* Al–O bond cleavage in Al(OH)₂(H₂O)-OAl(OH)₂(H₂O) (a cluster model of Al₂O₃) by HBr in aqueous solution, direct mechanism with no adduct intermediate, 3 additional explicit waters, preformed etchant complex at 1 mol/L: ωB97M-V/SMD//B3LYP-D4 (remark: this method missed its lab check; includes the metal's uptake of water; the metal may hold too few waters; forms with a further bridge, which can be much lower, were left out) relative Gibbs energy of the pre-reactive complex (25 °C, separated reactants as zero) -36.0 kJ mol⁻¹, ΔGTS vs. isolated reactants (Al–Br formation + Al–O scission, T = 25 °C) 13.6 kJ mol⁻¹, Gibbs free energy change from the separated reactants to the product complex at 25 °C 3.2 kJ mol⁻¹
* the aqueous cleavage of the Si-O bond of Si(OSi(OH)3)2(OH)-OSi(OH)3 (a cluster model of SiO2) by acid hydrolysis with H3O⁺, 3 further explicit waters, etchant at 1 mol/L, associative path: ωB97M-V/C-PCM//B3LYP-D4 (remark: this method missed its lab check; probably too high, as the hydronium must stay beside the bond) relative Gibbs energy of the pre-reactive complex (25 °C, separated reactants as zero) 32.2 kJ mol⁻¹, Gibbs free energy of the first transition state (Si-O bond formation) relative to the separated reactants at 25 °C 99.5 kJ mol⁻¹, Gibbs free energy of the first intermediate (adduct) relative to the separated reactants at 25 °C 97.1 kJ mol⁻¹, ΔG of the second intermediate vs. separated reactants (adduct, 25 °C) 88.9 kJ mol⁻¹, relative Gibbs energy of TS3 (Si-O scission and H transfer, 25 °C, separated reactants = 0) 89.8 kJ mol⁻¹, Gibbs free energy change from the separated reactants to the product complex at 25 °C 48.9 kJ mol⁻¹
* Si–O bond hydrolysis of the low-k SiCOH model cluster Si(CH₃)₂(OH)-OSi(OH)₃ in liquid water, in neat water with 3 additional explicit waters, associative route: LC-ωPBE-D3(BJ)/SMD//B3LYP-D4 (remark: this method missed its lab check) relative Gibbs energy of the pre-reactive complex (25 °C, separated reactants as zero) 6.9 kJ mol⁻¹, Gibbs free energy of the first intermediate (adduct) relative to the separated reactants at 25 °C 121.9 kJ mol⁻¹, ΔG of the second intermediate vs. separated reactants (adduct, 25 °C) 111.9 kJ mol⁻¹, free-energy change from the separated reactants to the third transition state at 25 °C (breaking of the Si-O bond and transfer of 3 H) 130.2 kJ mol⁻¹, Gibbs free energy change from the separated reactants to the product complex at 25 °C 21.9 kJ mol⁻¹
* the aqueous cleavage of the Si-Br bond of Si(SiH3)3-Br (a cluster model of silicon after a halogen's etch) by acid hydrolysis with H3O⁺, 3 further explicit waters, etchant at 1 mol/L, associative path: ωB97M-V/SMD//B3LYP-D4 (remark: this method missed its lab check; a structure keeps a stray imaginary mode; probably too high, as the hydronium must stay beside the bond) relative Gibbs energy of the pre-reactive complex (25 °C, separated reactants as zero) 32.2 kJ mol⁻¹
* aqueous Si-F bond hydrolysis in the fluorinated SiO₂ cluster model Si(OSiH₃)₃-F with NH₃ assistance, 3 additional explicit water molecules, 1 M etchant, associative mechanism: LC-ωPBE-D3(BJ)/SMD//B3LYP-D4 (remark: this method missed its lab check) relative Gibbs energy of the pre-reactive complex (25 °C, separated reactants as zero) 30.0 kJ mol⁻¹, Gibbs free energy of the first transition state (Si-O bond formation) relative to the separated reactants at 25 °C 50.4 kJ mol⁻¹, Gibbs free energy of the first intermediate (adduct) relative to the separated reactants at 25 °C 38.5 kJ mol⁻¹, ΔG of the second intermediate vs. separated reactants (adduct, 25 °C) 10.8 kJ mol⁻¹, G(TS3, Si-F breaking) − ΣG(isolated reactants) at 25 °C 25.2 kJ mol⁻¹, Gibbs free energy change from the separated reactants to the product complex at 25 °C -2.9 kJ mol⁻¹
* Ge–O bond cleavage in GeCl₃-OGeH₃ (a cluster model of GeO₂) by HCl in aqueous solution, 1 M pre-complexed etchant, +3 explicit H2O, associative route: ωB97M-V/SMD//B3LYP-D4 (remark: this method missed its lab check) relative Gibbs energy of the pre-reactive complex (25 °C, separated reactants as zero) 28.4 kJ mol⁻¹, Gibbs free energy of the first transition state (Ge-Cl bond formation) relative to the separated reactants at 25 °C 41.4 kJ mol⁻¹, Gibbs free energy of the first intermediate (adduct) relative to the separated reactants at 25 °C 35.4 kJ mol⁻¹, ΔG(separated reactants → TS2) at 25 °C (H transfer) 41.7 kJ mol⁻¹, ΔG of the second intermediate vs. separated reactants (adduct, 25 °C) 38.9 kJ mol⁻¹, G(TS3, Ge-O breaking) − ΣG(isolated reactants) at 25 °C 52.2 kJ mol⁻¹
* Si–C bond cleavage by aqueous OH⁻ in the low-k organosilicate cluster model Si(OSiH₃)₃-CH₃, 3 additional explicit water molecules, 1 M etchant, associative mechanism: ωB97M-V/SMD//B3LYP-D4 (remark: this method missed its lab check) relative Gibbs energy of the pre-reactive complex (25 °C, separated reactants as zero) 38.1 kJ mol⁻¹, Gibbs free energy of the first transition state (Si-O bond formation) relative to the separated reactants at 25 °C 59.6 kJ mol⁻¹, G(adduct intermediate) − G(separated reactants) at 25 °C 21.1 kJ mol⁻¹, free energy of the second transition state (Si–C bond breaking and hydrogen transfer) relative to the isolated reactants at 25 °C 133.7 kJ mol⁻¹, Gibbs free energy change from the separated reactants to the product complex at 25 °C -104.8 kJ mol⁻¹
* SiON wet-etch step in which F⁻ cleaves the Si-O bond of the model cluster Si(NHSiH₃)₂(OH)-OSiH₃ in water, 3 additional explicit water molecules, 1 M etchant, associative mechanism: LC-ωPBE-D3(BJ)/SMD//B3LYP-D4 (remark: this method missed its lab check) relative Gibbs energy of the pre-reactive complex (25 °C, separated reactants as zero) 30.4 kJ mol⁻¹, Gibbs free energy of the first transition state (Si-F bond formation) relative to the separated reactants at 25 °C 48.8 kJ mol⁻¹, G(adduct intermediate) − G(separated reactants) at 25 °C 30.1 kJ mol⁻¹, Gibbs energy at 25 °C of the second transition state, where the silicon–oxygen bond breaks, referenced to infinitely separated reactants 81.0 kJ mol⁻¹, Gibbs free energy change from the separated reactants to the product complex at 25 °C 45.8 kJ mol⁻¹
* the aqueous cleavage of the Si-C bond of Si(OH)3-CH2SiH3 (a cluster model of SiC or SiCO) by acid hydrolysis with H3O⁺, 3 further explicit waters, etchant at 1 mol/L, dissociative path: PBE0-D3(BJ)/SMD//B3LYP-D4 (remark: this method missed its lab check; probably too high, as the hydronium must stay beside the bond) relative Gibbs energy of the pre-reactive complex (25 °C, separated reactants as zero) 20.9 kJ mol⁻¹, ΔG‡ of the first step (H transfer) measured from the separated reactants at 25 °C 153.4 kJ mol⁻¹, free energy of INT1 (bond still intact) relative to isolated reactants at 25 °C 136.0 kJ mol⁻¹, free energy of the second transition state (Si–C bond breaking and hydrogen transfer) relative to the isolated reactants at 25 °C 143.2 kJ mol⁻¹, G_IM2 − ΣG(isolated reactants) at 25 °C (bond-cleaved intermediate with the vacated site unoccupied) 127.0 kJ mol⁻¹, Gibbs energy of the third intermediate relative to the separated reactants (with the bond broken and nothing in its place, 25 °C) 111.0 kJ/mol
* the aqueous oxidation of the Ge-Ge bond of GeH2F-GeH3 (a cluster model of germanium) by peracetic acid, 3 further explicit waters, etchant at 1 mol/L, multistep oxidation: ωB97M-V/SMD//B3LYP-D4 (remark: this method missed its lab check) relative Gibbs energy of the pre-reactive complex (25 °C, separated reactants as zero) 23.2 kJ mol⁻¹, G(adduct intermediate) − G(separated reactants) at 25 °C 57.5 kJ mol⁻¹, Gibbs free energy change from the separated reactants to the product complex at 25 °C -356.3 kJ mol⁻¹
* the aqueous cleavage of the Si-Ge bond of SiH2(GeH3)-GeH3 (a cluster model of SiGe) by water, 3 further explicit waters, in pure water, associative path: LC-ωPBE-D3(BJ)/SMD//B3LYP-D4 (remark: this method missed its lab check) relative Gibbs energy of the pre-reactive complex (25 °C, separated reactants as zero) 17.5 kJ mol⁻¹, Gibbs free energy of the first intermediate (adduct) relative to the separated reactants at 25 °C 120.2 kJ mol⁻¹, Gibbs energy at 25 °C of the second transition state, where the silicon–germanium bond breaks, referenced to infinitely separated reactants 126.6 kJ mol⁻¹, Gibbs energy of the 2nd intermediate with respect to the infinitely separated reactants at 25 °C (bond ruptured, new group attached to the centre) 113.9 kJ mol⁻¹, G(TS3, 2 H transfers) − ΣG(isolated reactants) at 25 °C 110.0 kJ mol⁻¹, Gibbs free energy change from the separated reactants to the product complex at 25 °C -30.6 kJ mol⁻¹
* the aqueous cleavage of the Si-N bond of Si(NH2)3-NHSi(OH)3 (a cluster model of silicon nitride) by H3PO4, 3 further explicit waters, etchant at 1 mol/L, associative path: LC-ωPBE-D3(BJ)/SMD//B3LYP-D4 (remark: this method missed its lab check) relative Gibbs energy of the pre-reactive complex (25 °C, separated reactants as zero) -24.7 kJ mol⁻¹, Gibbs energy of activation for TS1 measured from the separated reactants (Si-O formation and H transfer, 25 °C) -1.3 kJ mol⁻¹, Gibbs free energy of the first intermediate (adduct) relative to the separated reactants at 25 °C -87.4 kJ mol⁻¹, ΔG(separated reactants → TS2) at 25 °C (H transfer) -38.6 kJ mol⁻¹, ΔG of the second intermediate vs. separated reactants (adduct, 25 °C) -57.1 kJ mol⁻¹, Gibbs free energy change for forming the third intermediate (adduct) from the isolated reactants at 25 °C -60.4 kJ mol⁻¹
* the aqueous oxidation of the Si-H bond of Si(SiH3)2F-H (a cluster model of silicon) by HO2⁻, 3 further explicit waters, etchant at 1 mol/L, multistep oxidation: PBE0-D3(BJ)/SMD//B3LYP-D4 (remark: this method missed its lab check) relative Gibbs energy of the pre-reactive complex (25 °C, separated reactants as zero) 12.1 kJ mol⁻¹, G(adduct intermediate) − G(separated reactants) at 25 °C -21.7 kJ mol⁻¹, second transition-state free energy at 25 °C for oxygen–hydrogen bond formation with hydrogen transfer and cleavage of the Si–H and O–O bonds, referenced to infinitely separated reactants 21.6 kJ mol⁻¹, Gibbs free energy change from the separated reactants to the product complex at 25 °C -445.7 kJ mol⁻¹
* Si(NH₂)₂F-N(SiH₃)₂ + H2O reaction in aqueous solution (Si–N cleavage, silicon nitride cluster model), in neat water with 3 additional explicit waters, associative route: ωB97M-V/SMD//B3LYP-D4 (remark: this method missed its lab check) relative Gibbs energy of the pre-reactive complex (25 °C, separated reactants as zero) 21.4 kJ mol⁻¹, Gibbs free energy of the first intermediate (adduct) relative to the separated reactants at 25 °C 45.8 kJ mol⁻¹, free energy at 25 °C of the second activated complex (3 hydrogen transfers) relative to the sum of the individual reactant free energies 67.0 kJ mol⁻¹, ΔG of the second intermediate vs. separated reactants (adduct, 25 °C) -12.3 kJ mol⁻¹, Gibbs free energy change at 25 °C from the isolated reactants to the third transition state (transfer of hydrogen) 29.0 kJ mol⁻¹, Gibbs free energy change for forming the third intermediate (adduct) from the isolated reactants at 25 °C 26.1 kJ mol⁻¹
* aqueous cleavage of the B-N bond of B(OH)2-NHBH2 (a cluster model of boron nitride) by water, in neat water with 3 additional explicit waters, associative route: LC-ωPBE-D3(BJ)/SMD//B3LYP-D4 (remark: this method missed its lab check) relative Gibbs energy of the pre-reactive complex (25 °C, separated reactants as zero) 20.0 kJ mol⁻¹, Gibbs free energy of the first transition state (B-O bond formation) relative to the separated reactants at 25 °C 52.8 kJ mol⁻¹, G(adduct intermediate) − G(separated reactants) at 25 °C 39.7 kJ mol⁻¹, ΔG‡ of TS2 (B–N scission with 4 H transfers, 25 °C) measured from the separated reactants 100.2 kJ mol⁻¹, Gibbs free energy change from the separated reactants to the product complex at 25 °C -15.4 kJ mol⁻¹
* Zr–O bond cleavage in Zr(OH)₃-OZr(OH)₃ (a cluster model of ZrO₂) by HCl in aqueous solution, 3 extra explicit H2O, [preassociated etchant] = 1 M, via initial coordination of the entering group to the metal: LC-ωPBE-D3(BJ)/SMD//B3LYP-D4 (remark: this method missed its lab check; includes the metal's uptake of water; the metal may hold too few waters; forms with a further bridge, which can be much lower, were left out) relative Gibbs energy of the pre-reactive complex (25 °C, separated reactants as zero) -96.2 kJ mol⁻¹, Gibbs free energy of the first transition state (Zr-Cl bond formation) relative to the separated reactants at 25 °C -87.7 kJ mol⁻¹, intermediate free energy referenced to the free reactants (bond not yet broken, entering group other than water bonded to the metal, 25 °C) -119.1 kJ mol⁻¹, Gibbs energy at 25 °C of the second transition state, where the zirconium–oxygen bond breaks, referenced to infinitely separated reactants -70.6 kJ mol⁻¹, Gibbs free energy change from the separated reactants to the product complex at 25 °C -85.9 kJ mol⁻¹
* combined attack of H₃PO₄(aq) and H₃O⁺(aq) that cleaves the Si–N bond in silicon nitride modeled as the cluster Si(NH₂)₂(OH)-NHSiH₃, 1 M pre-complexed etchant, +3 explicit H2O, associative route: r2SCAN-D4/SMD//B3LYP-D4 (remark: this method missed its lab check) relative Gibbs energy of the pre-reactive complex (25 °C, separated reactants as zero) -39.6 kJ mol⁻¹, Gibbs free energy of the first transition state (Si-O bond formation) relative to the separated reactants at 25 °C -35.2 kJ mol⁻¹, Gibbs free energy of the first intermediate (adduct) relative to the separated reactants at 25 °C -100.5 kJ mol⁻¹, ΔG(separated reactants → TS2) at 25 °C (H transfer) -60.8 kJ mol⁻¹, ΔG of the second intermediate vs. separated reactants (adduct, 25 °C) -72.9 kJ mol⁻¹, Gibbs free energy change at 25 °C from the isolated reactants to the third transition state (transfer of hydrogen) -65.4 kJ mol⁻¹
* Si-Si oxidation in the Si(OH)₃-SiH₃ silicon cluster model by H₂O₂(aq), extra explicit H2O: 6, etchant: 1 mol/L, reaction type: multistep oxidation: r2SCAN-D4/SMD//B3LYP-D4 (remark: this method missed its lab check) relative Gibbs energy of the pre-reactive complex (25 °C, separated reactants as zero) 8.1 kJ mol⁻¹, G(adduct intermediate) − G(separated reactants) at 25 °C 51.4 kJ mol⁻¹, free energy of the second transition state (formation of the Si-O bond, cleavage of the Si-Si and O-O bonds and 2 hydrogen transfers) with respect to the isolated reactants at 25 °C 47.5 kJ mol⁻¹, Gibbs free energy change from the separated reactants to the product complex at 25 °C -534.1 kJ mol⁻¹
* neutral Al–Sb bond hydrolysis in Al(OH)₂(H₂O)–SbH₂ (AlSb cluster model) in water, neat H₂O, hydrolytic route, 3 added explicit H₂O: r2SCAN-D4/SMD//B3LYP-D4 (remark: this method missed its lab check; includes the metal's uptake of water; the metal may hold too few waters) relative Gibbs energy of the pre-reactive complex (25 °C, separated reactants as zero) -21.1 kJ mol⁻¹, Gibbs energy of the first transition state relative to the separated reactants (Al-Sb breaks, 25 °C) 0.8 kJ/mol, Gibbs energy of the intermediate relative to the separated reactants (with the bond broken and no new group other than water on the metal, 25 °C) -12.4 kJ/mol, ΔG(separated reactants → TS2) at 25 °C (H transfer) -16.2 kJ mol⁻¹, Gibbs free energy change from the separated reactants to the product complex at 25 °C -85.2 kJ mol⁻¹
* cleavage of the Ge–O bond by aqueous HF₂⁻ in the GeCl(OH)₂-OGeH₃ cluster model of GeO₂, 3 additional explicit water molecules, 1 M etchant, associative mechanism: ωB97M-V/C-PCM//B3LYP-D4 (remark: this method missed its lab check) relative Gibbs energy of the pre-reactive complex (25 °C, separated reactants as zero) 8.3 kJ mol⁻¹, Gibbs free energy of the first transition state (Ge-F bond formation) relative to the separated reactants at 25 °C 18.9 kJ mol⁻¹, Gibbs free energy of the first intermediate (adduct) relative to the separated reactants at 25 °C -11.6 kJ mol⁻¹, ΔG(separated reactants → TS2) at 25 °C (H transfer) 15.9 kJ mol⁻¹, ΔG of the second intermediate vs. separated reactants (adduct, 25 °C) 14.3 kJ mol⁻¹, G(TS3, Ge-O breaking) − ΣG(isolated reactants) at 25 °C 32.0 kJ mol⁻¹
* oxidation of the Si–Si bond in the silicon cluster model SiHF₂-SiH₃ by HO₂⁻ in aqueous solution, extra explicit H2O: 3, etchant: 1 mol/L, reaction type: multistep oxidation: ωB97M-V/C-PCM//B3LYP-D4 (remark: this method missed its lab check) relative Gibbs energy of the pre-reactive complex (25 °C, separated reactants as zero) 14.9 kJ mol⁻¹, Gibbs free energy of the first intermediate (adduct) relative to the separated reactants at 25 °C -1.2 kJ mol⁻¹, Gibbs energy of the second transition state relative to the separated reactants (Si-O forms and Si-O breaks, 25 °C) 14.5 kJ/mol, Gibbs energy of the second intermediate relative to the separated reactants (with the bond whole, 25 °C) -5.3 kJ/mol, Gibbs free energy change for forming the third intermediate (adduct) from the isolated reactants at 25 °C -58.5 kJ mol⁻¹, Gibbs energy of the fourth transition state relative to the separated reactants (Si-O forms, Si-Si breaks and O-O breaks, 25 °C) -18.7 kJ/mol
* acid hydrolysis of the Si–Si bond in the silicon cluster model SiH(SiH₃)(OH)-SiH₃ by H₃O⁺ in aqueous solution, 3 additional explicit water molecules, 1 M etchant, associative mechanism: DLPNO-CCSD(T)/CBS//B3LYP-D4 plus ωB97M-V/SMD solvation (remark: this method missed its lab check; probably too high, as the hydronium must stay beside the bond) relative Gibbs energy of the pre-reactive complex (25 °C, separated reactants as zero) 29.0 kJ mol⁻¹, Gibbs energy of activation for TS1 measured from the separated reactants (Si-O formation and H transfer, 25 °C) 66.4 kJ mol⁻¹, G(TS2) − G(separated reactants) for Si–Si breaking with 2 H transfers at 25 °C 167.3 kJ mol⁻¹, Gibbs free energy change from the separated reactants to the product complex at 25 °C -49.8 kJ mol⁻¹
* aqueous cleavage of the Si-O bond of SiF3-OSi(CH3)3 (a cluster model of a silylated oxide or low-k film) by HF, 3 additional explicit water molecules, 1 M etchant, associative mechanism: LC-ωPBE-D3(BJ)/SMD//B3LYP-D4 (remark: this method missed its lab check) relative Gibbs energy of the pre-reactive complex (25 °C, separated reactants as zero) 29.0 kJ mol⁻¹, Gibbs free energy of the first transition state (Si-F bond formation and 2 H transfers) relative to the separated reactants at 25 °C 42.8 kJ mol⁻¹, Gibbs free energy of the first intermediate (adduct) relative to the separated reactants at 25 °C 14.8 kJ mol⁻¹, Gibbs free energy change from the free reactants to the second transition state (formation of the Si–O bond and 2 hydrogen transfers) at 25 °C 37.4 kJ mol⁻¹, ΔG of the second intermediate vs. separated reactants (adduct, 25 °C) 4.2 kJ mol⁻¹, relative Gibbs energy of TS3 (Si-O scission and H transfer, 25 °C, separated reactants = 0) 45.6 kJ mol⁻¹
* the aqueous cleavage of the Si-O bond of SiH(OSiH3)2-OSiH3 (a cluster model of hydrogen silsesquioxane) by H3PO4, 3 further explicit waters, etchant at 1 mol/L, associative path: PBE0-D3(BJ)/SMD//B3LYP-D4 (remark: this method missed its lab check) relative Gibbs energy of the pre-reactive complex (25 °C, separated reactants as zero) 31.7 kJ mol⁻¹, Gibbs free energy of the first transition state (Si-O bond formation) relative to the separated reactants at 25 °C 73.9 kJ mol⁻¹, G(adduct intermediate) − G(separated reactants) at 25 °C 68.7 kJ mol⁻¹, Gibbs free energy change from the separated reactants to the product complex at 25 °C 21.6 kJ mol⁻¹
* aqueous cleavage of the Si-C bond of Si(OH)3-CH=CH2 (a cluster model of a low-k film, as made or after a plasma) by water, microsolvated by 3 additional waters, in pure water, direct adduct-free channel: r2SCAN-D4/SMD//B3LYP-D4 (remark: this method missed its lab check) relative Gibbs energy of the pre-reactive complex (25 °C, separated reactants as zero) 8.8 kJ mol⁻¹, Gibbs energy of the transition state relative to the separated reactants (Si-O forms, Si-C breaks and 4 H transfers, 25 °C) 141.1 kJ/mol, Gibbs free energy change from the separated reactants to the product complex at 25 °C -82.3 kJ mol⁻¹
* cleavage of the Si-N bond in Si(NHSiH₃)₂(NH₂)-NH₂ (a Si3N4 model cluster) by aqueous F⁻, 3 additional explicit water molecules, 1 M etchant, associative mechanism: ωB97M-V/C-PCM//B3LYP-D4 (remark: this method missed its lab check) relative Gibbs energy of the pre-reactive complex (25 °C, separated reactants as zero) 33.3 kJ mol⁻¹, Gibbs free energy of the first transition state (Si-F bond formation) relative to the separated reactants at 25 °C 56.5 kJ mol⁻¹, Gibbs free energy of the first intermediate (adduct) relative to the separated reactants at 25 °C 44.1 kJ mol⁻¹, ΔG of the second intermediate vs. separated reactants (adduct, 25 °C) 34.5 kJ mol⁻¹, G(TS3, Si-N breaking) − ΣG(isolated reactants) at 25 °C 58.4 kJ mol⁻¹, Gibbs free energy change from the separated reactants to the product complex at 25 °C -3.4 kJ mol⁻¹
* HF₂⁻ attack on the germanium model cluster GeH(GeH₃)F-H in water with cleavage of the Ge–H bond, reactants plus 3 explicit H2O, etchant conc. 1 M, direct non-adduct route: ωB97M-V/C-PCM//B3LYP-D4 (remark: this method missed its lab check) relative Gibbs energy of the pre-reactive complex (25 °C, separated reactants as zero) 16.9 kJ mol⁻¹, Gibbs energy of the transition state relative to the separated reactants (Ge-F forms, Ge-O forms, Ge-H breaks and 2 H transfers, 25 °C) 130.7 kJ/mol, Gibbs free energy change from the separated reactants to the product complex at 25 °C -8.5 kJ mol⁻¹
* aqueous cleavage of the In-N bond of [In(OH)3-NH2]⁻ (a cluster model of InN in an alkali) by HF with H3O⁺, 3 extra explicit H2O, [preassociated etchant] = 1 M, via initial coordination of the entering group to the metal: LC-ωPBE-D3(BJ)/SMD//B3LYP-D4 (remark: this method missed its lab check; includes the metal's uptake of water; the metal may hold too few waters) relative Gibbs energy of the pre-reactive complex (25 °C, separated reactants as zero) -166.7 kJ mol⁻¹, Gibbs free energy of the first transition state (In-F bond formation) relative to the separated reactants at 25 °C -138.8 kJ mol⁻¹, intermediate free energy referenced to the free reactants (bond not yet broken, entering group other than water bonded to the metal, 25 °C) -172.4 kJ mol⁻¹, Gibbs energy at 25 °C of the second transition state, where the indium–nitrogen bond breaks, referenced to infinitely separated reactants -123.1 kJ mol⁻¹, Gibbs free energy change from the separated reactants to the product complex at 25 °C -155.9 kJ mol⁻¹
* cleavage of the Si–C bond by aqueous HF₂⁻ in the Si(NH₂)₃-CH₂SiH₃ cluster model of SiCN, 3 additional explicit water molecules, 1 M etchant, associative mechanism: ωB97M-V/SMD//B3LYP-D4 (remark: this method missed its lab check) relative Gibbs energy of the pre-reactive complex (25 °C, separated reactants as zero) 18.3 kJ mol⁻¹, Gibbs free energy of the first transition state (Si-F bond formation) relative to the separated reactants at 25 °C 28.6 kJ mol⁻¹, Gibbs free energy of the first intermediate (adduct) relative to the separated reactants at 25 °C -15.9 kJ mol⁻¹, ΔG(separated reactants → TS2) for Si–O bond formation with transfer of H at 25 °C 68.2 kJ mol⁻¹, ΔG of the second intermediate vs. separated reactants (adduct, 25 °C) -6.2 kJ mol⁻¹, Gibbs energy of the third transition state relative to the separated reactants (Si-C breaks and H transfer, 25 °C) 92.8 kJ/mol
* cleavage of the In–N bond by aqueous OH⁻ in the In(OH)₂(H₂O)-NH₂ cluster model of InN, extra explicit H2O: 3, etchant: 1 mol/L, reaction type: hydrolysis: ωB97M-V/C-PCM//B3LYP-D4 (remark: this method missed its lab check; includes the metal's uptake of water; the metal may hold too few waters) relative Gibbs energy of the pre-reactive complex (25 °C, separated reactants as zero) -37.2 kJ mol⁻¹, free energy barrier to In–N bond breaking measured from the isolated reactants at 25 °C -14.0 kJ mol⁻¹, Gibbs free energy change from the separated reactants to the product complex at 25 °C -15.2 kJ mol⁻¹
* aqueous cleavage of the Si-O bond of Si(OSi(OH)3)F2-OSi(OH)3 (a cluster model of SiO2) by F⁻, 3 additional explicit water molecules, 1 M etchant, associative mechanism: ωB97M-V/SMD//B3LYP-D4 (remark: this method missed its lab check) relative Gibbs energy of the pre-reactive complex (25 °C, separated reactants as zero) -8.3 kJ mol⁻¹, Gibbs free energy of the first transition state (Si-F bond formation) relative to the separated reactants at 25 °C 2.0 kJ mol⁻¹, Gibbs free energy of the first intermediate (adduct) relative to the separated reactants at 25 °C -15.2 kJ mol⁻¹, ΔG‡(TS2) with respect to the separated reactants for Si–O bond formation at 25 °C 7.9 kJ mol⁻¹, ΔG of the second intermediate vs. separated reactants (adduct, 25 °C) 0.4 kJ mol⁻¹, G(TS3, 2 H transfers) − ΣG(isolated reactants) at 25 °C 33.0 kJ mol⁻¹
* aqueous acid attack by H₃O⁺ on cluster-modeled SiGe (SiH₂(GeH₃)-GeH₃) with hydrolytic Si-Ge bond rupture, reactants plus 3 explicit H2O, etchant conc. 1 M, direct non-adduct route: PBE0-D3(BJ)/SMD//B3LYP-D4 (remark: this method missed its lab check; probably too high, as the hydronium must stay beside the bond) relative Gibbs energy of the pre-reactive complex (25 °C, separated reactants as zero) 31.3 kJ mol⁻¹, Gibbs free energy of the transition state (Si–O formation, Si–Ge cleavage, 2 H transfers) relative to the separated reactants at 25 °C 163.1 kJ mol⁻¹, Gibbs free energy change from the separated reactants to the product complex at 25 °C 7.2 kJ mol⁻¹